Computed values

aqueous-phase ligand exchange between [Ti(OH)$_{4}$(H$_{2}$O)$_{2}$] and NH$_{3}$ yielding [Ti(NH$_{3}$)(OH)$_{4}$(H$_{2}$O)] + H$_{2}$O by DLPNO-CCSD(T)/CBS//B3LYP-D4 plus ωB97M-V/SMD solvation with no outer waters (remark: not checked against measurements, and ωB97M-V/SMD's mean absolute error on binding constants is 9.3 log units) -> log10 equilibrium constant (25 °C) 3.3